First-principles data

Formula, Symmetry, Method, Remark, Excess enthalpy over a mechanical mixture of R3̄ ScAlCl₆ and R3̄ ScAlBr₆ [meV/atom]
ScAlBr5Cl, P1, MS2, doubtful: it includes the strain energy of another functional's geometry, 5.451